| Crystal | Symmetry | Case | Method | Schottky barrier for electrons against Ru(0001) by r2SCAN with HSE06's edges [eV] | Schottky barrier for holes against Ru(0001) by r2SCAN with HSE06's edges [eV] |
|---|---|---|---|---|---|
| MgZrO3 | R-3 | partner: Ru(0001) | r2SCAN with HSE06's edges | 3.55 | 2.68 |